Computed values

| Compound | Case | Theory | Remark | H passivation (binding) energy vs. interstitial H at 1.8 Å depth in amorphous Si3N4, EF − EV = Eg/2 in GaN, positive if bound [eV] | Eb (>0 bound) vs. interstitial H at 1.8 Å in a-Si3N4, EF = E_CBM(GaN) [eV] |
|---|---|---|---|---|---|
| interfacial N dangling bond backed by two Si and one Ga, with H added, in Si3N4 on the polar faces of GaN | 1.1 Å into amorphous Si3N4 from interface 1 (Ga face, (0001), of GaN) | DFT-r2SCAN | one site in one model; a lower structure may be missing; not checked against measurements | 0.01 | 0.01 |